DFT results

| Crystal | Case | Theory | Remark | net spin magnetisation per cell [Bohr magnetons] | Maximum local spin moment [Bohr magnetons] |
|---|---|---|---|---|---|
| clausthalite (lead(II) selenide) | point defect Hf<sub>Pb</sub>, 6.25% Hf substitution | GGA-PBEsol | doubtful: the moment doesn't fit the electron count, so bands are partly filled on this k-mesh | 0.750 | 0.072 |